Calculated properties

According to PBE0, S on O's site in wurtzite ZnO (P63mc) (remark: the host may rearrange around S_O(+2)) has a metastable transition level above valence band (+2/+1) of 0.58 eV.